Within PBE0@PBE, an atomically thin sheet of WSSe (space group #164) (3-layer stack) (remark: doubtful) is found to have an electron affinity (EA) of 3.0 eV.
a GeSnSTe(11-20) slab (space group #160) (d_slab = 8.3 Å) was studied in LDA, where its calculated Eg equals 0.8 eV.
The (110) surface of TaNO (space group C2/m) (11.1 Å film) was studied in PBEsol, where its surface formation energy equals 0.9 J/m^2.
HgCd3STeSe2 (space group #8) was studied in PET-OMat-S+D3(BJ) (machine-learned potential), where its Voigt–Reuss–Hill shear modulus equals 13.20 GPa, its Hill-averaged Young's modulus equals 36.15 GPa, its maximum zone-centre vibrational frequency of the computational cell equals 252.5 cm-1, its alloy formation enthalpy from the R3m parent compounds Cd3HgSTe3 and Cd3HgSSe3 equals 6.574 meV atom⁻¹, its isotropic Poisson ratio (VRH) equals 0.369 and its longitudinal wave speed cL in a polycrystal equals 3.241 km s⁻¹.